DFT results

[r2SCAN] Zr3HgO (Cmcm), (131) surface: surface energy per unit area = 1.7 J m⁻²
[r2SCAN] rhombohedral InAl(BO3)2(10-14) surface (R-3): surface energy per unit area = 1.0 J m⁻²